{"compound": "Na4NpO5", "space_group": "I4/m", "method": "PBEsol", "theoretical bandgap [eV]": 0.72}